Within DFT (r2SCAN), Cs3Re4O4(PO4)3 (P-43m) is found to have a saturation magnetic polarisation J$_{s}$ of 0.051 T.
monoclinic CeU$_{3}$Np$_{2}$S$_{6}$ (C2/m, no. 12) was studied in DFT (r2SCAN), where its saturation magnetic polarisation J$_{s}$ equals 0.054 T and its spin polarization of the density of states at the Fermi level equals -9 %.
Within DFT (r2SCAN), rhombohedral Li$_{4}$AmSb$_{2}$ (R-3m, no. 166) is found to have a saturation magnetic polarisation J$_{s}$ of 0.52 T and a spin polarization of the density of states at the Fermi level of 100 %.
CoTiTe2 (Cmce) was studied in r2SCAN+rVV10, where its saturation magnetic polarisation J$_{s}$ equals 0.13 T and its spin polarization of the density of states at the Fermi level equals -41 %.
Within r2SCAN+U, monoclinic Sr$_{2}$CoNpO$_{6}$ (P2$_{1}$/c, no. 14) is found to have a saturation magnetic polarisation J$_{s}$ of 0.34 T.
Within r2SCAN+rVV10, monoclinic In$_{3}$PaBr$_{7}$ (Cm, no. 8) is found to have a saturation magnetic polarisation J$_{s}$ of 0.030 T.
orthorhombic TaNiRuPd (Pmmm, no. 47) was studied in DFT (r2SCAN), where its saturation magnetic polarisation J$_{s}$ equals 0.12 T and its spin polarization of the density of states at the Fermi level equals -50 %.
Within DFT (r2SCAN), tetragonal Co$_{2}$GaGe (P4/mmm, no. 123) is found to have a saturation magnetic polarisation J$_{s}$ of 0.36 T and a spin polarization of the density of states at the Fermi level of 24 %.
Within DFT (r2SCAN), monoclinic La$_{2}$Ni (C2/m, no. 12) is found to have a saturation magnetic polarisation J$_{s}$ of 0.058 T and a spin polarization of the density of states at the Fermi level of 1 %.
trigonal SrCaIrO$_{6}$ (P-31c, no. 163) was studied in DFT (r2SCAN), where its saturation magnetic polarisation J$_{s}$ equals 0.086 T and its spin polarization of the density of states at the Fermi level equals 99 %.
Within r2SCAN+U, monoclinic K$_{3}$Ba$_{2}$UO$_{6}$ (C2/m, no. 12) is found to have a saturation magnetic polarisation J$_{s}$ of 0.050 T.
Rb4Ce3NpTe8 (R-3m) was studied in r2SCAN+rVV10, where its saturation magnetic polarisation J$_{s}$ equals 0.13 T.
cubic Ti$_{3}$Zn$_{2}$O (P4$_{1}$32, no. 213) was studied in DFT (r2SCAN), where its saturation magnetic polarisation J$_{s}$ equals 0.23 T and its spin polarization of the density of states at the Fermi level equals -35 %.
monoclinic RbPb$_{2}$NpBr$_{8}$ (P2/m, no. 10) was studied in r2SCAN+rVV10, where its saturation magnetic polarisation J$_{s}$ equals 0.10 T.
Within DFT (r2SCAN), Fe2CoNi3 (Cmmm) is found to have a saturation magnetic polarisation J$_{s}$ of 1.73 T and a spin polarization of the density of states at the Fermi level of -47 %.
orthorhombic NiPdPtAl (Pmmm, no. 47) was studied in DFT (r2SCAN), where its saturation magnetic polarisation J$_{s}$ equals 0.17 T and its spin polarization of the density of states at the Fermi level equals -64 %.
Within DFT (r2SCAN), monoclinic FrNp$_{2}$F$_{8}$ (C2/m, no. 12) is found to have a saturation magnetic polarisation J$_{s}$ of 0.44 T and a spin polarization of the density of states at the Fermi level of 100 %.
triclinic MnNi$_{4}$Pt$_{7}$ (P-1, no. 2) was studied in DFT (r2SCAN), where its saturation magnetic polarisation J$_{s}$ equals 0.70 T and its spin polarization of the density of states at the Fermi level equals -55 %.
Within DFT (r2SCAN), monoclinic KTlOsF$_{6}$ (C2, no. 5) is found to have a saturation magnetic polarisation J$_{s}$ of 0.13 T.
orthorhombic BaAg$_{2}$CrS$_{4}$ (I222, no. 23) was studied in DFT (r2SCAN), where its saturation magnetic polarisation J$_{s}$ equals 0.12 T.
monoclinic La$_{5}$Ni (Cm, no. 8) was studied in DFT (r2SCAN), where its saturation magnetic polarisation J$_{s}$ equals 0.006 T and its spin polarization of the density of states at the Fermi level equals 3 %.
Within DFT (r2SCAN), cubic Mg$_{2}$ZrIr (F-43m, no. 216) is found to have a saturation magnetic polarisation J$_{s}$ of 0.050 T and a spin polarization of the density of states at the Fermi level of 2 %.
Within DFT (r2SCAN), rhombohedral NaLi$_{2}$PuCl$_{6}$ (R3, no. 146) is found to have a saturation magnetic polarisation J$_{s}$ of 0.25 T.
Within DFT (r2SCAN), CaLa3N4 (Pm-3m) is found to have a saturation magnetic polarisation J$_{s}$ of 0.079 T and a spin polarization of the density of states at the Fermi level of -79 %.